DFT results

At the rev-vdW-DF2 level, Ni(iPr-dad)2 adsorbed on Ni/Si-terminated NiSi(111) precovered with 7.8 Ni per nm² (1.54 nm² cell, iPr-dad: 1,4-diisopropyl-1,4-diazabutadiene) (remark: this method missed its lab check on clean surfaces) shows an E_ads (negative if bound) of -2.96 eV.

At the r²SCAN+rVV10//rev-vdW-DF2 level, SiH2I2 on the Si-terminated tetragonal WSi2(112) surface at an initial O coverage of 12.9 atoms/nm² (1.24 nm² surface supercell) (remark: the same calculation in rev-vdW-DF2 missed its lab check on clean surfaces; the surface itself rearranges; it may split as it lands; may include a further rebuilding of the surface) shows an E_ads (negative if bound) of -0.86 eV.

According to RPBE//rev-vdW-DF2, Rh(EtCp)(cod) adsorbed on Rh(211) precovered with 7.9 O per nm² (1.78 nm² cell, cod: 1,5-cyclooctadiene) (remark: the same calculation in rev-vdW-DF2 missed its lab check on clean surfaces) has an E_ads (negative if bound) of 0.20 eV.

At the r²SCAN+rVV10//rev-vdW-DF2 level, (CH3)2NNH2 adsorbed on the Ru(0001) surface precovered with 11.8 × 10^14 F atoms/cm² (1.02 nm² surface supercell) (remark: the same calculation in rev-vdW-DF2 missed its lab check on clean surfaces) shows an E_ads (negative if bound) of -2.29 eV and an adsorption energy relative to that on the clean surface (positive = destabilized) of -0.23 eV.

According to r²SCAN+rVV10, GaEt3 adsorbed on bare In0.5Ga0.5As(110) (adsorbed as the whole molecule, 0.69 per square nanometre) (remark: this method missed its lab check; the alloy is an ordered stand-in) has an adsorption energy E_ads (negative = exothermic) of -1.36 eV.

According to rev-vdW-DF2, atomic Cl adsorbed on Ni-terminated δ-Ni2Si(100) (axes b < a < c) precovered with 2.9 CH2CHCH2 per nm² (1.05 nm² cell) (remark: this method missed its lab check on clean surfaces) has an E_ads (negative if bound) of -3.32 eV and an adsorption energy relative to that on the clean surface (positive = destabilized) of 0.24 eV.

According to HSE06-D3//r²SCAN+rVV10, SiH2(NEt2)2 adsorbed on bare β-Si3N4(0001) (adsorbed as the whole molecule, 0.67 per square nanometre) (remark: not checked against measurements; partly dissociated, with a bond stretched by over 18%; the surface is metastable, as it has a lower form; at best metastable, as a reacted form is lower in r2SCAN+rVV10) has an adsorption energy E_ads (negative = exothermic) of -5.03 eV.

According to optB88-vdW//rev-vdW-DF2, Al(acac)Cl2 on the Al-terminated NiAl(100) surface (acac: acetylacetonate) (remark: the same calculation in rev-vdW-DF2 missed its lab check; an adsorbate has partly split) has an E_ads (negative if bound) of -3.69 eV and a reaction energy of formation from solid aluminum and the gases CH4, H2O, HCl and H2 of -3.02 eV.

At the HSE06-D3//r²SCAN+rVV10 level, CF4 adsorbed on germanium (100)-(2×1) with one OH and one H on every dimer, the OH groups lined up on the same side of the row (adsorbed as the whole molecule, 0.78 per square nanometre) (remark: not checked against measurements) shows an adsorption energy E_ads (negative = exothermic) of -0.17 eV.

According to RPBE//rev-vdW-DF2, Ir(CH2CHCH2)3 on NH-precovered Ir(211) (7.7 NH/nm²) (1.82 nm² surface supercell) (remark: the same calculation in rev-vdW-DF2 missed its lab check on clean surfaces) has an E_ads (negative if bound) of 1.72 eV and an adsorption energy relative to that on the clean surface (positive = destabilized) of 4.58 eV.

According to RPBE-D3//r²SCAN+rVV10, hydroxylated monoclinic ZrO2(-111) with 2.3 terminal OH, 2.3 bridging OH and 2.3 H2O per nm², with NH2 adsorbed (adsorbed as the whole molecule, 0.75 per square nanometre) (remark: not checked against measurements) has an adsorption energy E_ads (negative = exothermic) of -0.94 eV.

At the HSE06-D3//r²SCAN+rVV10 level, pyridine adsorbed on hydroxylated α-Al2O3(0001), with 5.1 terminal OH and 5.1 bridging OH per nm² (adsorbed as the whole molecule, 0.73 per square nanometre) (remark: not checked against measurements; a bond of the surface opens) shows an adsorption energy E_ads (negative = exothermic) of -1.41 eV.